Computed values

At the RPBE level, tantalum diffusion along the (11-21)[1-100] symmetric tilt grain boundary in hexagonal close-packed ruthenium (remark: the same calculation in r2SCAN missed its lab check) shows a Q ∥ [1-100] (incl. any defect formation) of 3.04 eV, a Q ∥ [11-2-6] (incl. any defect formation) of 3.04 eV, a change in diffusion activation energy from bulk to boundary (direction of lowest activation energy) of -1.70 eV and an activation enthalpy of s·δ·D$_{gb}$ relative to volume diffusion, lowest-energy direction of -2.01 eV.

At the RPBE level, Co diffusion along the Σ5 (210)[001] symmetric tilt grain boundary in fcc Ir (remark: the same calculation in r2SCAN missed its lab check) shows a Q ∥ [001] (incl. any defect formation) of 2.25 eV, a Q ∥ [1-20] (incl. any defect formation) of 2.77 eV, a change in diffusion activation energy from bulk to boundary (direction of lowest activation energy) of -1.56 eV and an activation enthalpy of s·δ·D$_{gb}$ relative to volume diffusion, lowest-energy direction of -1.72 eV.

At the DFT-PBEsol level, Mg solute diffusion along the fcc-Rh Σ7 (321)/[-111] symmetric tilt GB (remark: the same calculation in r2SCAN missed its lab check) shows a Q ∥ [-111] (incl. any defect formation) of 1.85 eV, a Q ∥ [1-45] (incl. any defect formation) of 2.17 eV, a change in diffusion activation energy from bulk to boundary (direction of lowest activation energy) of -2.07 eV and an activation enthalpy of s·δ·D$_{gb}$ relative to volume diffusion, lowest-energy direction of -2.27 eV.

At the DFT (r2SCAN) level, Ta diffusion along the Σ9 (114)[1-10] symmetric tilt grain boundary in bcc Mo (remark: this method missed its lab check) shows a Q ∥ [22-1] (incl. any defect formation) of 3.56 eV.

At the RPBE level, Al solute diffusion along the fcc-Cu Σ7 (321)/[-111] symmetric tilt GB (remark: the same calculation in r2SCAN missed its lab check) shows a Q ∥ [-111] (incl. any defect formation) of 0.94 eV, a Q ∥ [1-45] (incl. any defect formation) of 0.94 eV, a change in diffusion activation energy from bulk to boundary (direction of lowest activation energy) of -0.70 eV and an activation enthalpy of s·δ·D$_{gb}$ relative to volume diffusion, lowest-energy direction of -0.77 eV.

At the RPBE level, B diffusion along the Σ19 (116)[1-10] symmetric tilt grain boundary in bcc W (remark: the same calculation in r2SCAN missed its lab check; may depend on the cell's width) shows a Q ∥ [33-1] (incl. any defect formation) of 3.46 eV, a change in diffusion activation energy from bulk to boundary (direction of lowest activation energy) of -0.17 eV and an activation enthalpy of s·δ·D$_{gb}$ relative to volume diffusion, lowest-energy direction of -3.91 eV.